FeScRuO5 [Cc] by r2SCAN+U -> calculated lowest direct bandgap 0.73 eV
Pt3SnSe6 [Pm], no spin by r2SCAN+rVV10 -> volume 21.7 Å^3/atom